DFT results

Calculations on Ru (No. 194) (tensile axis ∥ [10-11], all other σ<sub>ij</sub> = 0) with PBEsol (remark: not checked against measurements) yield a critical engineering strain ε<sub>c</sub> at peak tensile stress of 10 %.

Calculations on W (No. 229) (tensile axis ∥ [111], all other σ<sub>ij</sub> = 0) with r²SCAN (remark: not checked against measurements) yield a critical engineering strain ε<sub>c</sub> at peak tensile stress of 25 %.

With PBEsol, we obtain for GaN (No. 186) (WZ, [10-10] tension, other σ<sub>ij</sub> = 0) (remark: not checked against measurements) a critical engineering strain ε<sub>c</sub> at peak tensile stress of 18.8 %.

Calculations on InP (F-43m) (in tension along [111], other stresses relaxed) with r²SCAN (remark: not checked against measurements) yield a critical engineering strain ε<sub>c</sub> at peak tensile stress of 16.4 %.